one-shot HSE06 on r2SCAN+rVV10 orbitals and geometries gives a free-standing (100) film of 8 cation layers cut from rock salt (Fm-3m) AlN (2×2 cell, with 2 H2O taken up on each face per 32 Å² cell) (remark: not checked against measurements; it may have no barrier to the lower form; sensitive to the arrangement of H; only metastable; the k-mesh can miss a band edge) a VBM depth below the mean vacuum level of the two faces of 2.06 eV, an EA (average of both surfaces) of 0.75 eV and a theoretical band gap E_g (counting any surface states) of 1.3 eV.
r2SCAN+rVV10 predicts that a Pca2_1 Hf0.5Zr0.5O2 (001) slab in vacuum (6 cation layers) (P ∥ c, Hf/Zr layer-ordered, 1×2 supercell, passivated by 2 OH⁻ on the +P face and 2 H⁺ on the −P face, 2 Dy_Hf + 1 V_O per 53 Å², dopants in the top cation layer of the +P face) (remark: not checked against measurements; includes a lasting rearrangement of the host; sensitive to the arrangement of H; the k-mesh can miss a band edge; 4f levels left out) has a surface ionization energy at the positive end of the polarization of 6.45 eV, an ionisation energy at the polarisation's negative face of 5.67 eV, an electron affinity of the positive polar surface of 2.46 eV, a χ (P⁻ surface) of 1.68 eV and a theoretical band gap E_g (counting any surface states) of 4.0 eV.
one-shot HSE06 on r2SCAN+rVV10 orbitals and geometries gives a (100)-cut slab of B1-ZnO (Fm-3m) with 8 cationic layers and vacuum on both sides (2×2 in-plane cell, uptake of 4 H2O per face per 36 Å²) (remark: not checked against measurements; sensitive to the arrangement of H; the k-mesh can miss a band edge) a VBM depth below the mean vacuum level of the two faces of 6.69 eV, an EA (average of both surfaces) of 3.74 eV and a theoretical band gap E_g (counting any surface states) of 3.0 eV.
r2SCAN+rVV10 predicts that a free-standing β-Ga2O3 (100) slab (C2/m phase) with 6 cation layers (1 In on Ga sites per 35 Å² surface cell, in the first cation layer, 2×1 supercell, bare, hkl referred to 12.2 × 3.0 × 5.8 Å) (remark: not checked against measurements; the k-mesh can miss a band edge) has an E_vac − E_VBM at the surface closest to the dopants of 6.91 eV, an ionization energy (IE) on the side opposite the dopants of 7.18 eV, an electron affinity (EA) at the face closest to the dopants of 4.18 eV, an electron affinity (EA) at the face farther from the dopants of 4.45 eV and a theoretical band gap E_g (counting any surface states) of 2.7 eV.
one-shot HSE06 on r2SCAN+rVV10 orbitals and geometries gives a Pca2_1 ZrO2 (001) slab in vacuum (6 cation layers) (polar axis: c, cell: 1x2 (53 Å²), adsorbates per cell: 2 each of OH⁻ (positive face) and H⁺ (negative face), dopants per cell: 2 Sm on Zr sites (middle layers), O vacancies per cell: 1) (remark: not checked against measurements; the doped film is only metastable; sensitive to the arrangement of H; the k-mesh can miss a band edge; 4f levels left out) a surface ionization energy at the positive end of the polarization of 7.29 eV, an ionisation energy at the polarisation's negative face of 7.79 eV, an electron affinity of the positive polar surface of 2.12 eV, a χ (P⁻ surface) of 2.62 eV and a theoretical band gap E_g (counting any surface states) of 5.2 eV.
one-shot HSE06 on r2SCAN+rVV10 orbitals and geometries gives a free-standing (100) film of 6 cation layers cut from polar orthorhombic (Pca21) Hf0.5Zr0.5O2 (polar axis c, Hf and Zr in alternate planes, 1×2 cell, bare, doped with 1 Ta for Hf and 1 N for O per 51 Å² cell, dopants in the second cation layer at the face with the lower vacuum level before doping) (remark: not checked against measurements; the doped film is only metastable; the k-mesh can miss a band edge) an ionization energy of the face with the higher pre-doping vacuum level of 8.36 eV, a vacuum level minus VBM at the face whose vacuum level was lower before doping of 8.09 eV, an EA on the side with the higher vacuum level before dopant incorporation of 3.32 eV, an electron affinity at the face with the lower vacuum level before doping of 3.05 eV and a theoretical band gap E_g (counting any surface states) of 5.0 eV.
HSE06 on r2SCAN+rVV10 geometries predicts that a slab model of the antipolar orthorhombic Pbca Hf0.5Zr0.5O2 (100) surface (free-standing, 6 cation layers) (indexed with a = 10.0 Å, b = 5.2 Å, c = 5.1 Å, Hf and Zr on alternating planes, each surface with 2 added O in peroxide form per 27 Å²) (remark: this method missed its lab check; the k-mesh can miss a band edge) has a depth of the bulk valence band maximum below the average of the two surface vacuum levels of 10.48 eV.
one-shot HSE06 on r2SCAN+rVV10 orbitals and geometries gives free-standing wz-GaN(10-10) (bulk space group P6_3mc, thickness of 6 cation layers) (2x1 cell, bare film, Sc-doped at 1 Ga sites, cell area 33 Å², dopants in the central layers) (remark: not checked against measurements; the k-mesh can miss a band edge) an IP (surface with the higher vacuum level) of 6.54 eV, a surface ionization potential on the side where the vacuum level lies lower of 6.46 eV, an electron affinity E_ea of the termination with the higher vacuum energy of 3.62 eV, a depth of the conduction band minimum below the lower of the two surface vacuum levels of 3.54 eV and a theoretical band gap E_g (counting any surface states) of 2.9 eV.
r2SCAN+rVV10 predicts that a Pca2_1 Hf0.5Zr0.5O2 (111) slab in vacuum (6 cation layers) (polar axis c, Hf and Zr in alternate planes, with 1 × (OH⁻ added on the positive face and H⁺ added on the negative face), doped with 1 Si for Hf per 45 Å² cell, dopants in the middle layers) (remark: not checked against measurements; sensitive to the arrangement of H; the k-mesh can miss a band edge) has a surface ionization energy at the positive end of the polarization of 6.60 eV, an ionisation energy at the polarisation's negative face of 5.63 eV, an electron affinity of the positive polar surface of 2.78 eV, a χ (P⁻ surface) of 1.82 eV and a theoretical band gap E_g (counting any surface states) of 3.8 eV.
r2SCAN+rVV10 predicts that an isolated slab of 5 cation layers cleaved from bulk Fm-3m fluorite CeO2 parallel to (111) (each surface carrying 5 added HF per 51 Å²) (remark: not checked against measurements; some molecules are loosely bound and turn easily; sensitive to the arrangement of H; the k-mesh can miss a band edge) has a VBM depth below the mean vacuum level of the two faces of 8.04 eV, an EA (average of both surfaces) of 5.87 eV and a theoretical band gap E_g (counting any surface states) of 2.2 eV.
one-shot HSE06 on r2SCAN+rVV10 orbitals and geometries predicts that a free-standing (0001) film of 7 cation layers cut from wurtzite (P63mc) AlN (2×2 cell, with 3 × (OH⁻ added on the positive face and H⁺ added on the negative face), doped with 1 In for Al per 33 Å² cell, dopants in the middle layers) (remark: not checked against measurements; sensitive to the arrangement of H; the k-mesh can miss a band edge) has a surface ionization energy at the positive end of the polarization of 6.02 eV, an ionisation energy at the polarisation's negative face of 4.38 eV, an electron affinity of the positive polar surface of 2.46 eV, a χ (P⁻ surface) of 0.82 eV and a theoretical band gap E_g (counting any surface states) of 3.6 eV.
r2SCAN+rVV10 gives a free-standing slab model of the anatase (I41/amd) TiO2 (101) surface containing 6 cation layers (2x1 cell, bare film, Si-doped at 1 Ti sites, cell area 39 Å², dopants in the central layers) (remark: not checked against measurements; the k-mesh can miss a band edge) a VBM depth below the mean vacuum level of the two faces of 7.62 eV, an EA (average of both surfaces) of 5.00 eV and a theoretical band gap E_g (counting any surface states) of 2.6 eV.
r2SCAN+rVV10 gives a Pca2_1 HfO2 (111) slab in vacuum (10 cation layers) (polar along c, both faces bare) (remark: not checked against measurements; the k-mesh can miss a band edge) a surface ionization energy at the positive end of the polarization of 2.59 eV, an ionisation energy at the polarisation's negative face of 7.25 eV, an electron affinity of the positive polar surface of 2.20 eV, a χ (P⁻ surface) of 6.86 eV and a theoretical band gap E_g (counting any surface states) of 0.4 eV.
r2SCAN+rVV10 gives a slab model of the antipolar orthorhombic Pbca ZrO2 (210) surface (free-standing, 8 cation layers) (top and bottom surfaces each with 3 H2O added per 74 Å², Miller indices of the 10.1 × 5.3 × 5.1 Å cell) (remark: not checked against measurements; sensitive to the arrangement of H; the k-mesh can miss a band edge) a VBM depth below the mean vacuum level of the two faces of 6.30 eV, an EA (average of both surfaces) of 2.20 eV and a theoretical band gap E_g (counting any surface states) of 4.1 eV.
one-shot HSE06 on r2SCAN+rVV10 orbitals and geometries gives a free-standing (001) film of 6 cation layers cut from monoclinic (P21/c) ZrO2 (2×1 cell, bare, doped with 1 Ca for Zr and 1 O vacancy per 54 Å² cell, dopants in the second cation layer) (remark: not checked against measurements; includes a move of the O vacancy to the surface; the k-mesh can miss a band edge) an E_vac − E_VBM at the surface closest to the dopants of 7.70 eV, an ionization energy (IE) on the side opposite the dopants of 8.86 eV, an electron affinity (EA) at the face closest to the dopants of 2.32 eV, an electron affinity (EA) at the face farther from the dopants of 3.48 eV and a theoretical band gap E_g (counting any surface states) of 5.4 eV.